orthorhombic Zr2CaSrO6 [Pmc2_1] by SevenNet-0 (machine-learned potential) → E_f -3.27 eV/atom
monoclinic InCsS2 [C2/c] by DFT-PBEsol → E_f -0.95 eV/atom
orthorhombic AuV [Pmma] by PET-OMAD-S (machine-learned potential) → E_f -0.01 eV/atom
rhombohedral Zn3Hg2S3Te2 [R3m] by DFT (LDA) (remark: doubtful: it includes the strain energy of another functional's geometry) → E_f -0.40 eV/atom